| formula | symmetry | case | functional | remark | result |
|---|---|---|---|---|---|
| hydroxylated MgO(111) surface (13.1 bridging OH/nm²) | - | band of the symmetric N-C stretch of CH3 bonded to N (3 modes per cell) at the reacting site after the step O-H* + Hf(NMe2)4 → O-Hf(NMe2)3* + HNMe2, 0.9 nm² cell | r2SCAN+rVV10 | not checked against measurements; the product may have lower forms | infrared intensity (per cell, field normal to the surface) 28 km/mol |
| supported Nb_5 cluster on 1L HfS2 (1T polytype) | - | lowest form found, unreacted with the surface | rev-vdW-DF2 | the same calculation in r2SCAN+rVV10 missed its lab check | binding energy per atom against isolated adatoms (positive if bound) 0.34 eV; energy per atom relative to the bulk metal 1.78 eV |
| tetragonal (P42/nmc) HfO2 with Gd on 6.25% of the cation sites and compensating vacancies on 1.56% of the O sites | - | clamped to the polar phase's (001) plane at 0% biaxial strain, in its own lowest orientation, one quasi-random Hf30Gd2O63 cell | r2SCAN+rVV10 | the tetragonal cell is distorted, and is tetragonal only on average | effective coordination number of Gd 7.4; mean bond length of Gd 2.349 Å; mean bond length of Hf 2.125 Å; mean bond length of O 2.134 Å |
| amorphous In-Ga-Zn oxide (In:Ga:Zn = 3:1:2) | - | In atom (bonded to 6 O; 3.92 Å from the defect) (the lower in coupling of 2 such) at interstitial H (charge -1; as H on metal; nearest metals Zn at 1.7 Å, In at 1.9 Å, In at 2.2 Å, In at 2.8 Å and In at 3.2 Å) | HSE06 on r2SCAN geometries | such values missed their lab check, which had only other elements; a learned potential made the glass; usually not the lowest form at this charge | quadrupole coupling C_Q of ¹¹⁵In -311 MHz |
| β-Ga2O3 | C2/m | N on O's site next to Zn on Ga's site, charge +3, spin 1/2, on the Ga site with 4 O at a mean 1.84 Å and the O site with 3 Ga at a mean 1.91 Å, about Cs symmetry, nucleus: O with 1 N at 1.36 Å and 2 Ga at 1.97 to 2.25 Å, 1.36 Å from the atom with the most spin, mean of 2 alike | DD-PBE0 on HSE06 geometries | - | isotropic ¹⁷O hyperfine coupling a -13.8 MHz; axial ¹⁷O hyperfine coupling b (A∥ = a + 2b) -22.3 MHz; quadrupole coupling eQVzz/h of ¹⁷O -11.7 MHz; net spin on the atom (in its Voronoi cell) 0.115 electrons |
| interstitial O near the interface of amorphous HfO2 on amorphous SiO2 | - | 4.0 Å into the amorphous SiO2 from interface 1, bonded to 2 O at charge +2, bonded to 3 Hf at charge -2 | r2SCAN meta-GGA | one site in one model; shallow levels aren't counted; the defect moves or rebonds away from this site; its depth differs with its charge | stable charge with the Fermi level at the VBM of amorphous HfO2 1 e; stable charge with the Fermi level at the CBM of amorphous HfO2 -2 e |
| reaction CH3* → CH2* + H* on Al-terminated Al3Ta(110) precovered with 8.6 CH3 per nm² | - | 1.4 nm² cell | r2SCAN+rVV10//rev-vdW-DF2 | the same calculation in rev-vdW-DF2 missed its lab check on clean surfaces' barriers; the layer has a lower arrangement that the search missed; the layer rearranges into a higher form than its reference, and a lower one may exist; a lower path, on which other bonds change too, may exist; the barrier may be too low, as DFT didn't follow the whole path | activation barrier from the adsorbed reactant 0.78 eV; energy of the transition state less that on the clean surface, both relative to the gas 0.55 eV |
| Hf–O bond cleavage in Hf(OH)3-OHf(OH)3 (a cluster model of HfO2) by HF2⁻ in aqueous solution | - | 3 further explicit waters, etchant at 1 mol/L, a path on which the metal first binds the new group | ωB97M-V/C-PCM//B3LYP-D4 | this method missed its lab check; the change with temperature is unreliable; the metal has fewer neighbors than in many solids, so may react far more easily than its film; the metal may hold too few waters; ωB97M-V's barriers on metals are below measured ones; forms with a further bridge, which can be much lower, were left out | log10 of the Eyring rate per bond in s⁻¹ (80 °C, 1 mol/L of etchant) 2.8 |
| elementary step Si3H8* → SiH3SiH2* + SiH3* over the Si termination of CoSi2(111) in the presence of preadsorbed cobalt (5.4 atoms/nm²) | - | 1.12 nm² cell | r2SCAN+rVV10//rev-vdW-DF2 | the same calculation in rev-vdW-DF2 missed its lab check on clean surfaces' barriers; may include the slab's own magnetism; a pose with a barely broken bond is lower; an adsorbed state may be short-lived; it may split as it lands; the program warned about an electronic state; the path may rise further; only an estimate, as no saddle converged | activation barrier from the adsorbed reactant 0.35 eV |
| wurtzite GaN | P63mc | Re on Ga's site, charge 0, atom: N with 3 Ga at 1.94 to 1.95 Å and 1 Re at 2.00 Å, 2.0 Å from the defect | r2SCAN ΔSCF | such values missed their lab check | core-level N 1s binding-energy shift (relative to the perfect crystal) 0.04 eV; initial-state part of the N 1s shift (relative to the perfect crystal) 0.20 eV; final-state (screening) part of the N 1s shift (relative to the perfect crystal) -0.16 eV |
| W(110) with half a monolayer of O adsorbed at three-fold hollows in a (2×1) pattern | - | surface O atom (bonded to 3 W, and to Hf of the adsorbate; 0.1 Å above the adsorbate-free surface's top heavy atom; one of 2 alike) beside reacted HfCl4 (split into Cl3Hf (on O and W) and Cl (on W)), coverage 0.88 per nm² | r2SCAN ΔSCF on r2SCAN+rVV10 geometries | its lab check passed, but had no case like this; other products may be lower | core-level O 1s binding energy (from the Fermi level, calibrated to one measured line) 531.14 eV |
| WO2(C2H2O3)(OH)2²⁻ (aq) | - | distorted octahedral, singlet, ligand bound by 1 alcohol O and 1 carboxyl O; ligand, in any protonation state: glycolate | ωB97M-V/SMD//B3LYP-D4 with no outer waters | - | intrinsic atomic orbital charge on W 2.04 e; intrinsic atomic orbital charge on the glycolate ligand -1.37 e; mean intrinsic atomic orbital charge per hydroxide ligand -0.52 e; mean intrinsic atomic orbital charge per oxo ligand -0.81 e; intrinsic atomic orbital charge on the most positive H 0.388 e |
| Si vacancy defect near the (001) Si/HfO2 interface | - | 0.3 Å into the Si from interface 2, the lower (001) face of Si against HfO2, at a site bonded to 2 O + 2 Si | HSE06 hybrid DFT | one site in one model; one charge is only metastable; includes a wider rearrangement of the stack; this method missed its lab check; includes rebonding | vertical level above valence band of Si (charge -1 to 0) 0.77 eV; relaxation energy after the vertical transition (charge -1 to 0) 0.54 eV; mass-weighted displacement ΔQ between the charge states (0/-1) 20.7 amu^½ Å |
| F diffusion along the Σ3 (112)[1-10] symmetric tilt grain boundary in bcc Mo | - | - | DFT (PBEsol) | the same calculation in r2SCAN missed its lab check | migration barrier of the interstitial F (along [1-10]) 0.84 eV; migration barrier of the interstitial F (along [11-1]) 0.95 eV |
| CH3C(CH2)OH on Al-terminated NiAl(100) | - | - | optB88-vdW//rev-vdW-DF2 | the same calculation in rev-vdW-DF2 missed its lab check on binding energies | harmonic free energy of adsorption at 10 Pa (200 °C) -1.04 eV; harmonic free energy of adsorption at 10 Pa (300 °C) -0.75 eV; harmonic free energy of adsorption at 10 Pa (400 °C) -0.47 eV |
| amorphous In-Ga-Zn oxide (In:Ga:Zn = 2:1:3) | - | O atom (of a hydroxyl; neighbours Zn at 1.99 Å (which has 4 O), Zn at 2.13 Å (4 O), Zn at 2.16 Å (5 O); H at 0.987 Å; 0.99 Å from the defect) at interstitial H (charge +1; as a hydroxyl; nearest metals Zn at 2.3 Å, Zn at 2.5 Å, Zn at 2.5 Å, Zn at 2.6 Å and Ga at 2.8 Å), 1 eV broadening, energy scale calibrated to ZnO's measured peak | LAK with a full core hole on r2SCAN geometries | such values missed their lab check; a learned potential made the glass | onset of the O K-edge absorption (where the cross-section reaches 0.25 Mb) 533.68 eV; centroid of the O K-edge absorption (over 528 to 548 eV) 539.19 eV; peak energy of the O K-edge absorption (1st of 2 peaks) 536.0 eV; peak energy of the O K-edge absorption (2nd of 2 peaks) 539.2 eV |
| amorphous SiO2 with 4.1 OH per nm² | - | I atom (in GeI2; bonded to Ge; one of 2 alike) of the adsorbed product of the step O-H* + O-GeI3* → (O)2GeI2* + HI (earlier: GeI4 binds at O-H and loses I as HI), coverage 0.69 per nm² | PBEsol ΔSCF on r2SCAN+rVV10 geometries | its lab check passed, but had no case like this; one small patch, and a learned potential made the glass; the surface is metastable, as it has a lower form; the product may have lower forms | core-level I 3d5/2 binding energy (from the vacuum level of the adsorbate-free surface, calibrated to one measured line) 626.48 eV |
| 4H-SiC | No. 186 | interstitial Mo atom, 4H polytype, charge +3, spin 3/2, about C3v symmetry, nucleus: Si with 4 C at 1.87 to 1.88 Å, 3.97 Å from the atom with the most spin, mean of 3 alike | HSE06 hybrid DFT | the ground state is unsure; the isotropic part lacks core polarization | principal ²⁹Si hyperfine value (smallest in size) 4.82 MHz; principal ²⁹Si hyperfine value (middle in size) 4.85 MHz; principal ²⁹Si hyperfine value (largest in size) 5.32 MHz |
| aqueous-phase reaction between HCl and Ge(OH)(OGeH3)3 forming GeH3(OH) and GeCl(OH)(OGeH3)2 | - | undissociated molecules at 1 mol/L in pure water, no explicit solvent | r2SCAN-D4/SMD//B3LYP-D4 | checked against only a few measurements | Gibbs energy of reaction at 25 °C -33.9 kJ/mol |
| Ti3AlC(001)/m-HfO2(001)/Ti3AlC(001) MIM structure | - | O atom (bonded to 3 Hf at 2.01 to 2.12 Å; 2.9 Å from the defect's centre; 3.4 Å into the monoclinic HfO2(001) from the electrode's outer plane) at N on O's site (1.7 Å into the monoclinic HfO2(001) from the electrode's outer plane) in a stack | PBEsol ΔSCF on r2SCAN geometries | atoms' shifts narrowly missed their lab check; one small model of the interface; atoms move off their sites; the stack's own moments are left out; the shift's zero is unsure by a few tenths of an eV | core-level O 1s binding-energy shift (relative to the mean line 3 to 5.5 Å from the metal in the monoclinic HfO2(001) without the defect) -0.52 eV; initial-state part of the O 1s shift (relative to the mean line 3 to 5.5 Å from the metal in the monoclinic HfO2(001) without the defect) -0.38 eV; final-state (screening) part of the O 1s shift (relative to the mean line 3 to 5.5 Å from the metal in the monoclinic HfO2(001) without the defect) -0.14 eV |
| tetragonal SrTiO3 | I4/mcm | Mg on Ti's site next to interstitial H, charge -1, Cs symmetry, local vibrational mode: the 3rd highest of 3, a bend or wag of H across its bond to O | r2SCAN meta-GGA | the perfect host has unstable modes in r2SCAN | share of the mode's kinetic energy (on the defect's H) 0.96; angle of the motion from the c axis (for the defect's H) 74 degrees |
| adsorbed SiH3SiHSiH3 on the mixed Ni/Si-terminated (111) surface of NiSi with an ethylcyclopentadienyl (EtCp) precoverage of 1.9 per nm² | - | 1.54 nm² cell | rev-vdW-DF2 | this method missed its lab check on clean surfaces | formation energy (against SiH4(g) and H2(g)) -1.19 eV |
| HfZrO4 | Pc | Ta on Hf's site, net spin 0 μB at charge +1 and 1 μB at charge 0 | HSE06 hybrid DFT | such barriers missed their lab check, and real ones can be far lower | Marcus capture barrier (electron capture at charge +1) 0.00 eV |
| Si vacancy with added 3 H near the interface of pseudomorphic Si0.75Ge0.25 on Si(001) | - | 3.4 Å into the Si0.75Ge0.25 from interface 1 | r2SCAN meta-GGA | one site in one model; shallow levels aren't counted | stable charge with the Fermi level at the VBM of Si0.75Ge0.25 0.00 e; stable charge with the Fermi level at the CBM of Si0.75Ge0.25 -1 e |